Computed values

AM05 run on VAgK2Te4 (Fddd) finished: hole effective mass (harmonic mean over directions) = 0.806 m_e
r²SCAN run on BN (P-6m2) (remark: doubtful) finished: hole effective mass (harmonic mean over directions) = 0.950 m_e
PBE run on SnSi5C6 (P3m1), -3% isotropic strain within the (0001) plane finished: hole effective mass (harmonic mean over directions) = 0.610 m_e, average in-plane stress (tensile positive) = -17.07 GPa
PBEsol run on Hf2SnO6 (P-3m1), at 7.5 GPa finished: hole effective mass (harmonic mean over directions) = 0.962 m_e
PBEsol run on Sr2ScNbO6 (I4/m), -1.5% uniaxial strain along [100] (remark: doubtful) finished: hole effective mass (harmonic mean over directions) = 2.247 m_e
PBE run on ordered Cd0.25Hg0.25Zn0.5S (Cm), biaxially strained by -3% in the (100) plane, cell otherwise fixed finished: hole effective mass (harmonic mean over directions) = 0.313 m_e
r²SCAN run on Lu2MgO4 (I4/mmm) (remark: doubtful) finished: hole effective mass (harmonic mean over directions) = 1.352 m_e
PBE+U run on macedonite (TiPbO3), +1.6% isotropic strain within the (110) plane finished: hole effective mass (harmonic mean over directions) = 0.603 m_e, total energy per atom referenced to zero strain = 2.866 meV per atom, average in-plane stress (tensile positive) = 2.405 GPa
GLLB-SC run on ZrSn3S8 (R-3m) finished: hole effective mass (harmonic mean over directions) = 0.935 m_e
PBEsol run on rock-salt BaO (Fm-3m) finished: hole effective mass (harmonic mean over directions) = 0.974 m_e
PBE run on ordered Cd0.5Zn0.5C2N2S2 (I-4) finished: hole effective mass (harmonic mean over directions) = 4.445 m_e
PBEsol run on Sc2GaAl3N6 (Cm), +1% uniaxial strain along [100], other dimensions held finished: hole effective mass (harmonic mean over directions) = 0.555 m_e, total energy per atom referenced to zero strain = 0.955 meV per atom, uniaxial normal stress (compression negative) = 3.367 GPa